Simulation summary

Mn2FeGa3 in P4/mmm, on the lattice of Mn2FeAl3 by PBEsol+DMFT => highest long-lived on-site d-electron moment in the paramagnetic (PM) phase 2.252 Bohr magnetons, maximum instantaneous local moment of a d shell 2.779 Bohr magnetons
Ag3TiHf in P4mm, tetragonal, using the HfTiCu3 cell parameters by PBEsol+DMFT => highest long-lived on-site d-electron moment in the paramagnetic (PM) phase 0.440 Bohr magnetons, maximum instantaneous local moment of a d shell 1.723 Bohr magnetons, quasiparticle mass enhancement factor m*/m_b 1.312
NbBaP2O8 in P-3m1, trigonal by PBEsol+DMFT => highest long-lived on-site d-electron moment in the paramagnetic (PM) phase 0.883 Bohr magnetons, maximum instantaneous local moment of a d shell 1.487 Bohr magnetons
Hf2MnAu9 in P4/mmm, on the lattice of Nb2MnAu9 by PBEsol+DMFT => highest long-lived on-site d-electron moment in the paramagnetic (PM) phase 3.734 Bohr magnetons, maximum instantaneous local moment of a d shell 3.796 Bohr magnetons